Computed values

| crystal | symmetry | method | remark | result |
|---|---|---|---|---|
| CsTiO6I | P312 | DFT-PBEsol | - | C33 52.03 GPa; C44 12.42 GPa; Poisson's ratio (Hill) 0.320; longitudinal wave speed cL in a polycrystal 4.342 km s⁻¹; vt (polycrystal) 2.236 km s⁻¹; elastic Debye temperature θD 287.9 K |
| Y5InSe4 | I4/m | DFT-PBEsol | - | C33 192.3 GPa; C44 24.26 GPa; Poisson's ratio (Hill) 0.268; longitudinal wave speed cL in a polycrystal 4.674 km s⁻¹; vt (polycrystal) 2.630 km s⁻¹; elastic Debye temperature θD 301.2 K |
| HfIrIn | P-62m | DFT-PBEsol | - | C33 186.6 GPa; C44 92.10 GPa; Poisson's ratio (Hill) 0.335; longitudinal wave speed cL in a polycrystal 4.175 km s⁻¹; vt (polycrystal) 2.082 km s⁻¹; elastic Debye temperature θD 264.8 K |
| trigonal MgCd₂SSe₂ | No. 156 | DFT-PBEsol | - | C33 118.8 GPa; C44 38.07 GPa; Poisson's ratio (Hill) 0.283; longitudinal wave speed cL in a polycrystal 4.562 km s⁻¹; vt (polycrystal) 2.511 km s⁻¹; elastic Debye temperature θD 303.3 K |
| hexagonal YIr₃Al₂ | No. 191 | DFT-PBEsol | - | C33 331.0 GPa; C44 90.24 GPa; Poisson's ratio (Hill) 0.277; longitudinal wave speed cL in a polycrystal 5.204 km s⁻¹; vt (polycrystal) 2.888 km s⁻¹; elastic Debye temperature θD 374.9 K |
| TiNbGe | P-62m | DFT-PBEsol | - | C33 245.5 GPa; C44 103.0 GPa; Poisson's ratio (Hill) 0.290; longitudinal wave speed cL in a polycrystal 6.236 km s⁻¹; vt (polycrystal) 3.393 km s⁻¹; elastic Debye temperature θD 446.5 K |
| tetragonal Nb₂Co₂Cu | No. 127 | DFT-r2SCAN | - | C33 278.6 GPa; C44 84.25 GPa; Poisson's ratio (Hill) 0.349; longitudinal wave speed cL in a polycrystal 5.782 km s⁻¹; vt (polycrystal) 2.783 km s⁻¹; elastic Debye temperature θD 387.9 K |
| tetragonal Sr₂RuRhSi₂ | No. 115 | DFT-HSE06 | doubtful: it relaxed to a cell whose proportions differ from the given one's by over 8% | C33 22.02 GPa; C44 19.43 GPa; Poisson's ratio (Hill) 0.161 |